compound & symmetry & case & measured & method & calculated electronic band gap [eV] \\
\hline
AgCuTa & P4/nmm, #129 & - & - & hybrid DFT (HSE06) & 0.00 \\
MgZn3Se4 & R3m & - & - & DFT (PBEsol) & 1.38 \\
SnSrP₂O₈ & P3̄, #147 & - & SnSrP2O8 (phase not stated): optical gap 3.76 eV (UV absorption edge, UV-Vis absorption) & vdW-DF3-opt1 & 3.76 \\
In₂Bi₂S₅O & P1, #1 & -1.5% biaxial strain in the (010) plane & - & hybrid DFT (HSE06) & 1.92 \\
NbS₂ & C2/m, #12 & - & NbS2 (phase not stated): band gap 0 eV (a metal, no gap) & HSE06+D3(BJ) & 0.00 \\
NbRu2 & P63/mmc & - & - & DFT (r2SCAN) & 0.00 \\
La2Pd2Ge & Immm & - & - & hybrid DFT (HSE06) & 0.00 \\
MoNb₂O₈ & P1, #1 & +2.4% biaxial strain in the (001) plane, other dimensions held & - & EV93 & 2.29 \\